Calculated properties

In in I4/mmm, at 2 GPa / WC / ρ0λ within the basal plane: 6.524 10⁻¹⁶ Ω m² / out-of-plane (c-axis) ρλ product: 7.410 10⁻¹⁶ Ω m²